{"formula": "CVW", "sg": "P31m", "xc": "DFT (PBEsol)", "formation energy [eV per atom]": -0.38}